Computed values

At the CCSD(T)//ωB97X-D3(BJ) level, the gas-phase dissociation SiF2(NH2) → SiF2 + NH2 (remark: not checked against measurements) shows a BDE at 0 K of 2.52 eV.
At the B2GP-PLYP-D3(BJ)//ωB97X-D3(BJ) level, the vapor-phase elimination of atomic Cl from GaCl₃(NH₃) to give GaCl₂(NH₃) (remark: not checked against measurements) shows a BDE at 0 K of 4.49 eV.
According to PBE0-D3(BJ)//ωB97X-D3(BJ), the gas-phase dissociation RuCl2(CO)4 → RuCl2(CO)3 + CO (remark: not checked against measurements) has a BDE at 0 K of 1.20 eV.
At the PBE0-D3(BJ)//ωB97X-D3(BJ) level, the gas-phase dissociation Nb(NtBu)Br3 → Nb(NtBu)Br2 + Br (remark: not checked against measurements) shows a BDE at 0 K of 3.93 eV.
At the r²SCAN-D4//ωB97X-D3(BJ) level, the vapor-phase elimination of atomic Cl from HfFCl to give HfF (remark: not checked against measurements) shows a BDE at 0 K of 5.20 eV.
According to CCSD(T)//ωB97X-D3(BJ), the vapor-phase elimination of atomic H from HfH₄ to give HfH₃ (remark: not checked against measurements) has a BDE at 0 K of 3.38 eV.
According to B2GP-PLYP-D3(BJ)//ωB97X-D3(BJ), the gas-phase dissociation InMeBr → InBr + CH3 (remark: not checked against measurements) has a BDE at 0 K of 0.51 eV.
According to PBE0-D3(BJ)//ωB97X-D3(BJ), the gas-phase dissociation Pt(cod) → Pt + cod (cod: 1,5-cyclooctadiene) (remark: not checked against measurements; a ground state's spin is unsure) has a BDE at 0 K of 2.52 eV.
At the PBE0-D3(BJ)//ωB97X-D3(BJ) level, the gas-phase dissociation HfCl → Hf + Cl (remark: not checked against measurements; an atom's spin-orbit lowering may be too small) shows a BDE at 0 K of 5.04 eV.
At the B2GP-PLYP-D3(BJ)//ωB97X-D3(BJ) level, TiCl₃(OAc) → TiCl₃ + OAc (gas phase) (remark: not checked against measurements) shows a BDE at 0 K of 4.21 eV.
According to PBE0-D3(BJ)//ωB97X-D3(BJ), the gas-phase dissociation ZrCp2Cl → ZrCpCl + Cp (remark: not checked against measurements) has a BDE at 0 K of 4.41 eV.
At the r²SCAN-D4//ωB97X-D3(BJ) level, the gas-phase dissociation MoCl(NCMe)2 → Mo(NCMe)2 + Cl (NCMe: acetonitrile) (remark: not checked against measurements; an electronic state is unsure) shows a BDE at 0 K of 4.46 eV.